DFT results

ZrSi7C8 (P3m1); GFN1-xTB (tight binding); volume: 12.0 Å³/atom